HSE06 on r²SCAN geometries run on low-density a-InGaZnO4 model with ρ = 5.53 g·cm⁻³, O atom (neighbours Zn at 2.05 Å (which has 4 O), In at 2.06 Å (5 O), In at 2.10 Å (4 O), Zn at 2.16 Å (5 O); 3.43 Å from the defect) at an O vacancy holding one H (charge 0; as H on metal; the missing O was bonded to 2 In and 1 Ga; nearest metals In at 1.9 Å, Ga at 2.0 Å, In at 2.2 Å, Zn at 3.9 Å and Zn at 3.9 Å) (remark: a learned potential made the glass; this form is never the stable one in HSE06) finished: site-projected s spin magnetisation (PAW sphere) = 0.005 electrons, np↑ − np↓ within the atomic PAW sphere = 0.053 electrons